{"formula": "Ba3SrBi4O10", "sg": "Pmc21", "xc": "PBEsol", "directional harmonic mean hole mass ⟨1/m_h*⟩⁻¹ [m_0]": 1.627, "mixing enthalpy with respect to Pnma Sr2Bi2O5 and Pnma Ba2Bi2O5 [meV atom⁻¹]": 4.238}